Simulation summary

A hafnium-on-niobium substitution (Hf$_\text{Nb}$) in NbNiSi (F$\bar{4}$3m, #216) (1 in 8) was studied in GGA-PBE (remark: doubtful), where its average DOS within approximately ±0.4 eV of the Fermi level equals 0.750 states/eV per atom.
ordered Sc$_{0.125}$In$_{0.125}$Al$_{0.75}$N (Cm, #8) was studied in WC (remark: doubtful: it includes the strain energy of another functional's geometry), where its ΔE$_f$ equals -1.44 eV atom⁻¹.
SrMgSnZrO6 (I-4) was studied in r²SCAN, where its density ρ equals 5.463 g/cm³, its average nearest-neighbor distance equals 2.127 Å, its lattice parameter a equals 5.604 Å, its lattice parameter c equals 8.090 Å, its mean nearest-neighbour (NN) distance of strontium for a coordination number of 8 equals 2.733 Å and its mean nearest-neighbour (NN) distance of magnesium for a coordination number of 8 equals 2.515 Å.
BaSr2CdFe2O6 (Cm) was studied in GGA-PBE, where its mean nearest-neighbour (NN) distance of strontium for a coordination number of 8 equals 2.715 Å and its mean nearest-neighbour (NN) distance of barium for a coordination number of 8 equals 2.773 Å.
TaMoC$_2$ (Imm2, #44) was studied in vdW-DF2, where its average DOS within approximately ±0.2 eV of the Fermi level equals 0.590 states/eV per atom and its ⟨v$_F$⟩ equals 3.334 10⁵ m/s.
A 2D form of HfSn$_2$S$_4$Se$_2$ (Cm, #8) (1 layer) was studied in PET-OMAD-S+D3(BJ) (machine-learned potential), where its ΔE$_f$ equals -0.71 eV atom⁻¹.
Within GGA-PBEsol, CsSrBr$_2$Cl (Pm, #6) is found to have a density ρ of 3.508 g/cm³, an average nearest-neighbor distance of 3.041 Å, a lattice parameter a of 5.926 Å, a length of lattice vector b of 5.564 Å, a lattice parameter c of 5.970 Å and a conventional unit cell angle β of 90.32 degrees.
ordered Ga$_{0.5}$Sc$_{0.5}$AlBN$_3$ (Cm, #8) was studied in GGA-PBE (remark: doubtful: the cell and its end members may not have kept one structure), where its E$_{mix}$ (ref. GaAl$_3$B$_2$N$_6$ and GaSc$_3$B$_2$N$_6$, both Cm) equals 35.14 meV atom⁻¹.
The (11-20) surface of SiC (P-6m2) (9.3 Å film) was studied in GGA-PBEsol (remark: doubtful: it includes the strain energy of another functional's geometry), where its surface energy σ equals 1.96 J m⁻². Experimentally, SiC (hexagonal, P63mc) has a mean surface energy of 3 J/m².
Sn3Se4S2 (P-1) was studied in LDA, where its calculated bandgap equals 0.43 eV.
A 2D form of tantalum(IV) selenide was studied in r²SCAN, where its E$_{vac}$ − E$_F$ equals 5.52 eV.
In$_3$Al$_3$P$_3$SbAs$_2$ (Pm, #6) was studied in PET-OMat-S (machine-learned potential), where its volume equals 25.7 Å³/atom.